Simulation summary

Crystal	Space group	Case	Method	Remark	Result
C4HfSi2Ti	P3m1	-	AM05	-	average electron effective mass 0.56 m0
Zr2MoAu	P4/mmm	-	mBEEF	-	average DOS within approximately ±0.2 eV of the Fermi level 0.744 states/eV per atom; Fermi velocity averaged over the Fermi surface 4.143 10⁵ m/s
Ga2NbZr3	Fmm2	-	r²SCAN	-	volume per atom 19.4 A^3/atom
Fe2NiW	P4/mmm	-	WC	-	net magnetic moment μ 0.43 μ_B/atom
O4Sn3Zn	Amm2	-	r2SCAN+D3(BJ)	-	volume per atom 17.2 A^3/atom
Mg2O6SrTe	R-3	pressurized to 7.5 GPa	GW (G0W0@HSE06)	-	calculated band gap E_g 6.77 eV
Cu2MgSeSnTe3	Cm	-	LDA	doubtful: it includes the strain energy of another functional's geometry	formation energy per atom -0.30 eV per atom
CuMnPtSc	F-43m	-	HSE	-	volume per atom 16.3 A^3/atom
C3NbTa2	P4/nmm	-	GGA-PBEsol	-	volume per atom 11.0 A^3/atom
OSe3Te	P1	-1% equibiaxial strain in (010)	r2SCAN+D3(BJ)-ATM	-	volume per atom 25.7 A^3/atom
AuCuY2	Fm-3m	-	WC	-	average DOS within approximately ±0.2 eV of the Fermi level 0.567 states/eV per atom; Fermi velocity averaged over the Fermi surface 4.372 10⁵ m/s
CuIrLaZn	R3m	fixed SrIrCuZn cell	v2-sregTM	-	average DOS within approximately ±0.2 eV of the Fermi level 0.505 states/eV per atom; Fermi velocity averaged over the Fermi surface 4.219 10⁵ m/s
Zn7Rh2	P-31m	-	PBEsol+DMFT	-	largest long-lived d-shell local moment in the paramagnetic state 0.141 Bohr magnetons; largest instantaneous d-shell moment m_inst 1.069 Bohr magnetons; mass enhancement m*/m 1.168
GaMg2Pd2	Immm	-	GGA-PBEsol	-	θ_D from the mean sound velocity 301.8 K
AuMoTi2	Ama2	-	PET-OMAD-S (machine-learned potential)	without LO-TO splitting	top zone-centre optical mode 311 1/cm
rhombohedral tricalcium silicate	R3m	+0.5% uniaxial deformation along [0001]	r²SCAN	-	ε(0) 9.6